RPBE ΔSCF on r²SCAN+rVV10 geometries predicts that a surface Ru atom (bonded to 9 Ru, and to 2 C and Cr of the adsorbate; 0.2 Å above the adsorbate-free surface's top heavy atom; one of 3 alike) beside intact adsorbed Cr(CO)6 on bare Ru(0001) (coverage 0.99 per nm²) (remark: its lab check passed, but had no case like this; at best metastable, as a reacted form is lower) has a core-level Ru 3d5/2 binding energy (from the Fermi level, calibrated to one measured line) of 279.73 eV and a core-level Ru 3d5/2 binding-energy shift (relative to the substrate's own line) of -0.26 eV.